crystal	symmetry	case	theory	remark	result
InAl2P3	P3m1, No. 156	-	HSE06@PBE	-	calculated minimum direct band gap 2.550 eV
CdAlGaS4	P2	+2% uniaxial strain along [100]	DFT (PBE)	-	lattice constant a 5.747 Å; lattice parameter b 10.21 Å; lattice constant c 5.621 Å; theoretical density 3.397 g/cm3; mean nearest-neighbour (NN) spacing 2.328 Å; min. Cd–1NN distance 2.574 Å
MgGd2Pd2	P4/mbm, No. 127	-	PBE+U	-	magnetic moment per atom 2.98 μB per atom
TaNb3Bi4	Pmm2	+1% uniaxial strain along [001]	DFT (PBE)	-	longest Bi–X distance (X = first-shell neighbor) 2.899 Å; average transverse strain -0.300 %
V2STe2	P3m1, No. 156	(0001) in-plane biaxial strain of -2.4%	DFT (PBE)	-	magnetic moment per atom 0.00 μB per atom
cubic Rb2MnF6	-	(111) in-plane biaxial strain of +0.8%	optB88-vdW+U	-	magnetic moment per atom 0.33 μB per atom
KLiTe2	P63/mmc, No. 194	1.5 GPa	PW91	without LO-TO splitting	highest Γ-point phonon frequency 196 1/cm
AlB2-type MgB2	P6/mmm	-	DFT-LDA	-	density of states N(E) averaged over approximately EF ± 0.2 eV 0.235 states/eV per atom; mean carrier speed at the Fermi energy 8.324 10⁵ m/s
Cd5ZnS3Se3	P3m1, No. 156	-	DFT-LDA	-	cell volume per atom 24.4 A^3/atom
W3Zr2N5	R-3m, No. 166	-	MACE-MPA-0 (machine-learned potential)	-	lowest Γ-point phonon frequency excluding acoustic modes (imaginary reported as negative) 51.74 1/cm
MnFe2CoNi8	Pmm2	-	DFT-LDA	doubtful: it includes the strain energy of another functional's geometry	formation energy 0.00 eV per atom
Fe2MnNi2	I4mm, No. 107	-	PET-OMat-S (machine-learned potential)	-	bulk modulus B 125 GPa
AlGa3N4	P3m1, No. 156	[11-20] axis strained uniaxially by -2.25%	DFT (PBEsol)	-	average transverse strain 0.547 %
CdHgSe2	P3m1, No. 156	-	DFT (PBE)	-	theoretical density 6.439 g/cm3; mean nearest-neighbour (NN) spacing 2.698 Å; lattice constant a 4.413 Å; lattice constant c 7.202 Å; average distance from the Se site to its 4 nearest neighbors 2.702 Å
BeCd3Zn2S6	P3m1, No. 156	-	DFT (PBEsol)	-	hole effective mass mh* harmonically averaged over directions 0.429 mₑ; modulus of rigidity (Hill average) 23.41 GPa; polycrystalline Young's modulus (Hill) 63.06 GPa; elastic tensor component C11 93.69 GPa; elastic tensor component C12 51.53 GPa
BaCaOSe	P4/mmm, No. 123	3 GPa	CHGNet 0.3.0 (machine-learned potential)	-	cell volume per atom 24.2 A^3/atom